We ran revTPSS on TmNi2B2C in I4/mmm, no. 139 and found that its formation enthalpy is -0.6 eV per atom. We ran SCAN on alpha-MoSi2 in I4/mmm and found that its bulk modulus is 219 GPa. When it is measured, the bulk modulus is 188.7 GPa (tetragonal, 298 K, sample density 5.966 g/cm3, about 95% dense). We ran PBE0 on K2NiF4-type Sr2RuO4 and found that its formation enthalpy is -2.2 eV per atom. When fergusonite SmNbO4 is calculated with r2SCAN+D3, the formation enthalpy is -3.5 eV per atom.